Calculated properties

- PtAl4 [Ccce, no. 68]: RPBE electronic density of states near the Fermi level (within about 0.2 eV) 0.382 states/eV per atom
- CeCu2SiGe [I4mm, no. 107]: PBEsol (remark: doubtful) electronic density of states near the Fermi level (within about 0.2 eV) 1.054 states/eV per atom, spin polarisation of the electronic states near the Fermi level 40.34 %
- TiN, +1.5% axial strain in the [001] direction: r²SCAN electronic density of states near the Fermi level (within about 0.2 eV) 0.393 states/eV per atom, mean magnitude of the group velocity on the Fermi surface 7.563 10⁵ m/s
- C54 TiSi2 [Fddd, no. 70], +0.75% axial strain in the [100] direction: optB88-vdW electronic density of states near the Fermi level (within about 0.2 eV) 0.372 states/eV per atom, E_strain 0.544 meV per atom, uniaxial stress (tension positive) 1.745 GPa
- ordered PdSi0.25Ge0.75 [I4mm, no. 107], -2.4% axial strain in the [100] direction: r²SCAN electronic density of states near the Fermi level (within about 0.2 eV) 0.235 states/eV per atom, E_strain 5.896 meV per atom, uniaxial stress (tension positive) -5.105 GPa
- PbTaTe3 [P6_3/mmc, no. 194], P = 1 GPa: WC electronic density of states near the Fermi level (within about 0.2 eV) 0.552 states/eV per atom
- ordered PtSe1.5Te0.5 [P3m1, no. 156]: PBE+D3(BJ) electronic density of states near the Fermi level (within about 0.2 eV) 0.312 states/eV per atom, polarization-averaged intraband plasma energy 3.453 eV, ab-plane unscreened plasma frequency 3.625 eV, ħω_p,c 3.080 eV, directionally averaged resistivity–mean free path product 23.52 10⁻¹⁶ Ω m², product of resistivity and electron mean free path in the ab plane 22.08 10⁻¹⁶ Ω m²
- TiCuAs [P6_3/mmc, no. 194]: r²SCAN electronic density of states near the Fermi level (within about 0.2 eV) 0.429 states/eV per atom
- PbCdSe2 [P-6m2, no. 187], keeping the PbZnSe2 lattice: r²SCAN+rVV10 electronic density of states near the Fermi level (within about 0.2 eV) 0.371 states/eV per atom
- WMo3N4 [Imm2], -3.6% uniaxial strain along [001]: LDA electronic density of states near the Fermi level (within about 0.2 eV) 0.508 states/eV per atom, uniaxial stress (tension positive) -22.28 GPa
- AgAu2 [Immm, no. 71]: PBEsol electronic density of states near the Fermi level (within about 0.2 eV) 0.261 states/eV per atom, mean magnitude of the group velocity on the Fermi surface 12.15 10⁵ m/s
- fcc In: PBEsol electronic density of states near the Fermi level (within about 0.2 eV) 0.467 states/eV per atom, mean magnitude of the group velocity on the Fermi surface 14.41 10⁵ m/s, C11 44.58 GPa, C12 45.63 GPa, C44 10.13 GPa